Computed values

We ran r2SCAN on Li₂Ca₃N₆ [No. 193] and found that its incompressibility is 75 GPa.

When Mg₃MoN₄ [No. 31] is calculated with r2SCAN+rVV10, the incompressibility is 130 GPa.

We ran r2SCAN+rVV10 on Ba₃Sn₂P₄ [No. 14] and found that its incompressibility is 43 GPa.

We ran r2SCAN on CaPr2BeO5 [Pna21] and found that its incompressibility is 153 GPa.

We ran r2SCAN+U on Li4Mn3V3W2O16 [Cm] and found that its incompressibility is 111 GPa.

We ran r2SCAN on langbeinite-type Cs₂Ca₂Be₃F₁₂ and found that its incompressibility is 30 GPa.

We ran r2SCAN on ordered Mg₀.₂₅Cd₀.₇₅S [No. 215] and found that its incompressibility is 60 GPa.

When pyroxene CaMnGe₂O₆ is calculated with r2SCAN+U, the incompressibility is 101 GPa.

When CaLa₂Se₄ [No. 122] is calculated with r2SCAN+rVV10, the incompressibility is 62 GPa.

We ran r2SCAN on Sc₂GeS [No. 166] and found that its incompressibility is 86 GPa.

When Bi2GeTe4 [R-3m] is calculated with r2SCAN+rVV10, the incompressibility is 32 GPa.

When ZrMnSi [No. 62] is calculated with r2SCAN+rVV10, the incompressibility is 131 GPa.